Q: What does harmonic transition-state theory on rev-vdW-DF2 give for the H-elimination step cyclo[C(CHCH)CHCHCHCH]* → cyclo[C(CHC)CHCHCHCH]* + H* on an Ru(10-11) slab (remark: this method missed its lab check on barriers)?
A: The log10 of the forward rate coefficient in s⁻¹ at 200 °C is 10.0, the log10 of the forward rate coefficient in s⁻¹ at 300 °C is 10.6, the log10 of the forward rate coefficient in s⁻¹ at 400 °C is 11.0 and the log10 of the backward rate constant in site⁻¹ s⁻¹ at 300 °C and unit coverages is 6.0.

Q: What does harmonic transition-state theory on optB88-vdW//rev-vdW-DF2 give for the I-transfer step from adsorbed RhI2 to the Rh(111) surface, RhI2* → RhI* + I* (remark: the same calculation in rev-vdW-DF2 missed its lab check on barriers; the saddle has no imaginary mode on a rigid slab)?
A: The log10 of the forward rate coefficient in s⁻¹ at 200 °C is 9.0, the log10 of the forward rate coefficient in s⁻¹ at 300 °C is 9.6, the log10 of the forward rate coefficient in s⁻¹ at 400 °C is 10.0 and the log10 of the backward rate constant in site⁻¹ s⁻¹ at 300 °C and unit coverages is 11.9.

Q: What does harmonic transition-state theory on RPBE//rev-vdW-DF2 give for AlH–N(CH3)2 bond cleavage in adsorbed AlH(N(CH3)2), leaving AlH* and N(CH3)2*, on the Al/Sc-terminated (111) surface of Al3Sc?
A: The log10 of the forward rate coefficient in s⁻¹ at 200 °C is -3.0, the log10 of the forward rate coefficient in s⁻¹ at 300 °C is -0.3, the log10 of the forward rate coefficient in s⁻¹ at 400 °C is 1.7 and the log10 of the backward rate constant in site⁻¹ s⁻¹ at 300 °C and unit coverages is 2.8.

Q: What does harmonic transition-state theory on RPBE//rev-vdW-DF2 give for the reaction NH2N* → NHN* + H* on Mo(110)?
A: The log10 of the forward rate coefficient in s⁻¹ at 200 °C is 4.0, the log10 of the forward rate coefficient in s⁻¹ at 300 °C is 5.7, the log10 of the forward rate coefficient in s⁻¹ at 400 °C is 6.8 and the log10 of the backward rate constant in site⁻¹ s⁻¹ at 300 °C and unit coverages is -0.4.

Q: What does harmonic transition-state theory on rev-vdW-DF2 give for cleavage of fluorine from surface-bound SiF3N(CH3)2, with SiF2N(CH3)2 and F both staying adsorbed, on Mo3Si(110) terminated by silicon (remark: this method missed its lab check on barriers; the barrier may be too low, as DFT didn't follow the whole path; DFT didn't follow the whole path)?
A: The log10 of the forward rate coefficient in s⁻¹ at 200 °C is 6.2, the log10 of the forward rate coefficient in s⁻¹ at 300 °C is 7.0, the log10 of the forward rate coefficient in s⁻¹ at 400 °C is 7.6, the log10 of the backward rate constant in site⁻¹ s⁻¹ at 300 °C and unit coverages is 1.3 and the base-10 logarithm of the reactive sticking coefficient at 300 °C is -5.5.

Q: What does harmonic transition-state theory on rev-vdW-DF2 give for the Ti(CH3)(NH)Cl3* fragmentation step giving Ti(CH3)Cl3* + NH* on a TiN(100) slab with an N/Ti mixed termination (remark: this method missed its lab check on barriers; the barrier may be too low, as DFT didn't follow the whole path)?
A: The log10 of the forward rate coefficient in s⁻¹ at 200 °C is -8.7, the log10 of the forward rate coefficient in s⁻¹ at 300 °C is -5.1, the log10 of the forward rate coefficient in s⁻¹ at 400 °C is -2.5 and the log10 of the backward rate constant in site⁻¹ s⁻¹ at 300 °C and unit coverages is -0.3.

Q: What does harmonic transition-state theory on optB88-vdW//rev-vdW-DF2 give for loss of one I atom from adsorbed SiBrI to the surface, forming SiBr* and I*, on Si-terminated MoSi2(112) in the tetragonal phase (remark: the same calculation in rev-vdW-DF2 missed its lab check on barriers)?
A: The log10 of the forward rate coefficient in s⁻¹ at 200 °C is 11.5, the log10 of the forward rate coefficient in s⁻¹ at 300 °C is 11.6 and the log10 of the forward rate coefficient in s⁻¹ at 400 °C is 11.7.

Q: What does harmonic transition-state theory on RPBE//rev-vdW-DF2 give for the reaction IrO(MeCp)* → Ir(MeCp)* + O* on Ir(211)?
A: The log10 of the forward rate coefficient in s⁻¹ at 200 °C is 8.5, the log10 of the forward rate coefficient in s⁻¹ at 300 °C is 9.3, the log10 of the forward rate coefficient in s⁻¹ at 400 °C is 9.8 and the log10 of the backward rate constant in site⁻¹ s⁻¹ at 300 °C and unit coverages is -1.7.

Q: What does harmonic transition-state theory on optB88-vdW//rev-vdW-DF2 give for the reaction of surface-bound MoH2 with one hydrogen adatom that leaves MoH and H2 adsorbed on the Mo/N-terminated (001) face of beta-phase Mo2N (remark: the same calculation in rev-vdW-DF2 missed its lab check on barriers)?
A: The log10(k_f/s⁻¹) at 200 °C, per site at unit coverages is 2.8, the log10(k_f/s⁻¹) at 300 °C, per site at unit coverages is 4.7, the log10(k_f/s⁻¹) at 400 °C, per site at unit coverages is 6.0 and the log10 of the backward rate constant in site⁻¹ s⁻¹ at 300 °C and unit coverages is 12.4.

Task: estimate the harmonic transition-state theory on optB88-vdW//rev-vdW-DF2 result for AlClI3* → AlClI2* + I* on Al/Ir-terminated IrAl(110) (remark: the same calculation in rev-vdW-DF2 missed its lab check on barriers; a bond is so stretched that an adsorbate may be little more than its pieces; the saddle has no imaginary mode on a rigid slab; further bonds break past the saddle).
Answer: log10 of the forward rate coefficient in s⁻¹ at 200 °C 12.1, log10 of the forward rate coefficient in s⁻¹ at 300 °C 12.1 and log10 of the forward rate coefficient in s⁻¹ at 400 °C 12.1

Task: estimate the harmonic transition-state theory on rev-vdW-DF2 result for the reaction AlH2* + CuI* → AlH2I* + Cu* on Cu(111) (remark: this method missed its lab check on barriers; close to its periodic image, so may depend on the cell's size; a lower minimum lies just before the saddle).
Answer: log10(k_f/s⁻¹) at 200 °C, per site at unit coverages 12.8, log10(k_f/s⁻¹) at 300 °C, per site at unit coverages 12.7 and log10(k_f/s⁻¹) at 400 °C, per site at unit coverages 12.6

Q: What does harmonic transition-state theory on RPBE//rev-vdW-DF2 give for the elementary step CHCHCHCHCH* + O* → CHCHCHCHC* + OH* on W(110)?
A: The log10(k_f/s⁻¹) at 200 °C, per site at unit coverages is 0.6, the log10(k_f/s⁻¹) at 300 °C, per site at unit coverages is 2.8, the log10(k_f/s⁻¹) at 400 °C, per site at unit coverages is 4.3 and the log10 of the backward rate constant in site⁻¹ s⁻¹ at 300 °C and unit coverages is 8.2.

Task: estimate the harmonic transition-state theory on r2SCAN+rVV10//rev-vdW-DF2 result for the reaction CF3CCHC(CF2)O* → CF2CCHC(CF2)O* + F* on Al-terminated θ-CuAl2(001) (remark: the same calculation in rev-vdW-DF2 missed its lab check on barriers; the barrier may be far too high, as the path may not begin at the reactant's lowest pose).
Answer: log10 of the forward rate coefficient in s⁻¹ at 200 °C 5.4, log10 of the forward rate coefficient in s⁻¹ at 300 °C 6.7, log10 of the forward rate coefficient in s⁻¹ at 400 °C 7.5 and log10 of the backward rate constant in site⁻¹ s⁻¹ at 300 °C and unit coverages -3.2

Task: estimate the harmonic transition-state theory on rev-vdW-DF2 result for the H-transfer step from adsorbed CH3CCHC to the Co(0001) surface, CH3CCHC* → CH2CCHC* + H* (remark: this method missed its lab check on barriers).
Answer: log10 of the forward rate coefficient in s⁻¹ at 200 °C 9.3, log10 of the forward rate coefficient in s⁻¹ at 300 °C 9.9, log10 of the forward rate coefficient in s⁻¹ at 400 °C 10.3 and log10 of the backward rate constant in site⁻¹ s⁻¹ at 300 °C and unit coverages 9.0

Q: What does harmonic transition-state theory on optB88-vdW//rev-vdW-DF2 give for the reaction cyclo[CH(SiI)CHCHCHCH]* → (Cp)* + SiI* on Si-terminated MnP-type RhSi(011) (axes b < a < c) (remark: the same calculation in rev-vdW-DF2 missed its lab check on barriers; further bonds break past the saddle)?
A: The log10 of the forward rate coefficient in s⁻¹ at 200 °C is 6.1, the log10 of the forward rate coefficient in s⁻¹ at 300 °C is 7.4, the log10 of the forward rate coefficient in s⁻¹ at 400 °C is 8.3 and the log10 of the backward rate constant in site⁻¹ s⁻¹ at 300 °C and unit coverages is 10.8.

Task: estimate the harmonic transition-state theory on r2SCAN+rVV10//rev-vdW-DF2 result for the reaction Co(tmeda)Cl* + Al(CH3)2Cl2* → Co(tmeda)(CH3)Cl* + Al(CH3)Cl2* on Al/Co-terminated CoAl(110) (tmeda: tetramethylethylenediamine) (remark: the same calculation in rev-vdW-DF2 missed its lab check on barriers; the energy of spin polarization is rev-vdW-DF2's; a bond is so stretched that an adsorbate may be little more than its pieces; a pose with a barely broken bond is lower; may be too high, as its change with spin is borrowed; the barrier may be far too high, as the path may not begin at the reactant's lowest pose; only an estimate, as no saddle converged; the slab's lower magnetic state isn't used).
Answer: log10(k_f/s⁻¹) at 200 °C, per site at unit coverages -18.2, log10(k_f/s⁻¹) at 300 °C, per site at unit coverages -12.9 and log10(k_f/s⁻¹) at 400 °C, per site at unit coverages -9.3

Q: What does harmonic transition-state theory on RPBE//rev-vdW-DF2 give for the reaction SiHN(C(CH3)(NCH(CH3)2))(CH(CH3)2)* → iPr-amd* + SiH* on Ni/Si-terminated NiSi(111) (iPr-amd: N,N'-diisopropylacetamidinate) (remark: the surface itself rearranges; the saddle has no imaginary mode on a rigid slab)?
A: The log10 of the forward rate coefficient in s⁻¹ at 200 °C is 5.3, the log10 of the forward rate coefficient in s⁻¹ at 300 °C is 6.5 and the log10 of the forward rate coefficient in s⁻¹ at 400 °C is 7.4.